Simulation summary

Ruddlesden–Popper Ti2Sr3O7, P_O defect (site 1 of 3), 1 in 28
functional: r2SCAN+rVV10
remark: doubtful
calculated widest band gap in the vicinity of the Fermi level: 0.857 eV
measured: undoped Ti2Sr3O7 (layered perovskite, I4/mmm): band gap = 3.2 eV